Calculated properties

* niobium trialuminide (space group I4/mmm), D0₂₂ structure, hydrostatic tension: RPBE hydrostatic stress σh (tension positive) at 12% average linear strain 20.0 GPa, hydrostatic stress σh (tension positive) at 14% average linear strain 20.5 GPa, hydrostatic stress σh (tension positive) at 16% average linear strain 20.5 GPa, hydrostatic stress σh (tension positive) at 18% average linear strain 20.2 GPa, hydrostatic stress σh (tension positive) at 20% average linear strain 19.7 GPa